Task: estimate the PBEsol result for KPt2 (#51).
Answer: density 10.37 g/cm³ and states at Fermi level 0.59 per eV per atom

Q: What does r2SCAN+rVV10 give for matlockite (lead chloride fluoride)?
A: The static permittivity is 34.8.

Q: What does isotropic Eliashberg theory in PBEsol give for CrB-type YSi (Cmcm)?
A: The superconducting temperature by isotropic Eliashberg theory is 0.0 K.

Q: What does HSE06 give for BiLi2S4Sb (#8)?
A: The net moment is 0.00 μB/atom.